DFT results

* adsorbed Zn cluster of size n = 2 on Ag(111), lowest-energy 3D or upright configuration: r²SCAN+rVV10 minimum Zn–Zn distance within the cluster 2.54 Å, d_min to surface Ag 2.59 Å, sum of the Bader charges of the cluster atoms 0.29 e, sum of the Hirshfeld spin moments of the cluster atoms 0.0 Bohr magnetons, cluster–support adhesion energy, E_adh (gas-phase cluster fixed in the adsorbed geometry as reference, positive for binding) 1.60 eV